Computed values

[DFT-LDA] PbTi2SnO6 (space group Amm2), +1.2% biaxial strain in the (001) plane (remark: doubtful: it relaxed to a cell whose proportions differ from the given one's by over 8%): V/N = 12.2 Å3/atom
[DFT (PBEsol)] yttrium iron phosphide (YFe₂P₂) (space group I4/mmm): elastic stiffness c33 = 228.2 GPa, elastic stiffness c44 = 132.4 GPa, Poisson's ratio (Voigt–Reuss–Hill average) = 0.205, isotropic aggregate V_P = 7.200 km s⁻¹, transverse elastic wave velocity in the polycrystal = 4.388 km s⁻¹, Debye characteristic temperature from elastic data = 607.2 K